First-principles data

Crystal & Symmetry & System & Functional & Remark & Result & experiment \\
\hline
FeMn$_{2}$O$_{9}$Sr$_{3}$ & P3m1 & - & TM & doubtful & electronic DOS in a window of about ±0.4 eV centered on the Fermi energy 0.195 states/eV per atom; spin polarization ratio near the Fermi energy 59.51 %; maximum atom-resolved spin moment 2.990 μ_B & - \\
Hf$_{2}$O$_{8}$TiZr & P$\bar{4}$2m & - & PBE0 & - & calculated minimum direct energy gap 5.847 eV & - \\
chalcopyrite silver gallium sulfide & - & under biaxial strain of +3.6% in the (100) plane & SCAN & - & electron effective mass m* 0.16 m₀ & - \\
C$_{4}$HfTaV$_{2}$ & C2/m & uniaxial strain ∥ [100]: +3% & GGA-PBEsol & - & strain-induced change in total energy 13.04 meV per atom; uniaxial stress σ (positive in tension) 14.00 GPa & - \\
Cu$_{2}$S$_{3}$Si & Cc & constrained to the Cu$_{2}$SiSe$_{3}$ lattice & GGA-PBEsol & - & calculated bandgap 1.02 eV & unstrained Cu2S3Si (phase not stated): band gap = 2.56 eV \\
C$_{10}$H$_{34}$N$_{4}$Rb$_{2}$O$_{22}$P$_{4}$ & P$\bar{1}$ & - & rVV10 & - & arithmetic mean of the Voigt and Reuss shear moduli 7.60 GPa; Hill-averaged Young's modulus 20.45 GPa; isotropic Poisson ratio (VRH) 0.346 & - \\
GeSSeSn & Pm & shear strain of +1.5% between the [100] and [001] directions & DFT-LDA & - & strain-induced change in total energy 0.428 meV per atom; shear stress τ 0.403 GPa & - \\
Al$_{4}$CoPtRh$_{2}$ & R$\bar{3}$m & - & MACE-MPA-0 (machine-learned potential) & - & volume per atom 13.4 Å³ per atom & - \\
Zr2S3Se & Pm & - & N12 & - & electron effective mass m* 0.61 m₀ & - \\
O$_{10}$Sr$_{4}$Zr$_{3}$ & I4/mmm & uniaxial strain ∥ [110]: +2% & rigid-ion Morse (force field) & - & volume per atom 15.1 Å³ per atom & - \\
Ir$_{12}$NiPt & P$\bar{1}$ & constrained to the NiPtCu$_{12}$ lattice & r2SCAN+rVV10 & - & electronic DOS in a window of about ±0.4 eV centered on the Fermi energy 0.757 states/eV per atom & - \\
Al$_{3}$O$_{2}$Y$_{6}$ & I4/mmm & - & r2SCAN meta-GGA & - & bulk modulus B$_{0}$ 69 GPa & - \\
Sr2YO3 & P-3m1 & P3m1 order with 33% unlike pairs & SCAN+rVV10 & doubtful: it includes the strain energy of another functional's geometry & ΔE relative to the P$\bar{3}$m1 ordered structure (33% unlike pairs) -0.171 meV per atom & - \\
Cu$_{2}$Fe$_{3}$Ir$_{3}$ & Cmmm & under biaxial strain of -3.6% in the (001) plane & HSE06 hybrid DFT & - & electronic DOS in a window of about ±0.2 eV centered on the Fermi energy 0.364 states/eV per atom; spin polarization ratio near the Fermi energy -19.96 %; maximum atom-resolved spin moment 3.514 μ_B & - \\
Ti2Pt2Se5Te3 & Pm & - & rev-vdW-DF2 & - & average of the 8 shortest interatomic distances from the Ti site 2.772 angstrom & - \\
Ba$_{2}$IrO$_{6}$Sr & Fm$\bar{3}$m & - & r2SCAN meta-GGA & - & a-axis lattice constant 8.592 angstrom; density ρ 6.813 g/cc; ⟨d$_{NN}$⟩ 2.197 angstrom & - \\
UPt2P2 & P4/nmm & - & HSE06 hybrid DFT & - & electronic DOS in a window of about ±0.2 eV centered on the Fermi energy 0.380 states/eV per atom; spin polarization ratio near the Fermi energy 38.07 %; maximum atom-resolved spin moment 2.150 μ_B & - \\
C6H10S2 & P21/c & - & r2SCAN+rVV10 & - & calculated bandgap 3.63 eV & - \\
Mg2TiS4 & P-3m1 & - & r2SCAN meta-GGA & - & volume per atom 20.9 Å³ per atom & - \\
Ba2FeH6 & Fm-3m & - & HSE06 hybrid DFT & - & volume per atom 13.3 Å³ per atom & - \\
Fr3KBr4 & Cmmm & - & v2-sregTM & - & electron effective mass m* 0.37 m₀ & - \\
Mo$_{2}$S$_{2}$Se$_{2}$Te$_{2}$W & P3m1 & P3m1 ordering, 8% unlike pairs & r2SCAN+rVV10 & - & density ρ 7.194 g/cc; ⟨d$_{NN}$⟩ 2.545 angstrom; a-axis lattice constant 3.325 angstrom; c 41.13 angstrom & - \\
La$_{2}$O$_{3}$ (lanthanum oxide) & Pnma & under biaxial strain of +1% in the (100) plane & HSE06 hybrid DFT & - & calculated minimum direct energy gap 4.109 eV & La2O3 (C-form, Ia-3): optical gap = 5.6 eV (film, onset of strong absorption, UV absorption edge) \\
O$_{7}$Si$_{2}$VZr & C2 & antiferromagnetic order between adjacent (110) planes & mBEEF & doubtful: it includes the strain energy of another functional's geometry & total energy referenced to the ferromagnetically initialised calculation 1.69 meV per V atom & - \\